As2 Pd2 Sr1 [I4/mmm] | DFT-r2SCAN | compression modulus: 90 GPa
Gd2 Mo1 O6 [P212121] | DFT-r2SCAN | compression modulus: 137 GPa
Ca1 Cu4 La1 [Immm] | DFT-r2SCAN | compression modulus: 65 GPa
Ir3 Si1 [I4/mcm] | DFT-r2SCAN | compression modulus: 321 GPa
MgZn7O8 [P3m1] | DFT-r2SCAN | compression modulus: 147 GPa
Tl6WO12 [R-3] | DFT-r2SCAN | compression modulus: 140 GPa
Cu1 Mn1 O4 V1 [Cmcm] | r²SCAN+U | compression modulus: 122 GPa
beta1-trinickel silicide | r²SCAN+rVV10 | compression modulus: 248 GPa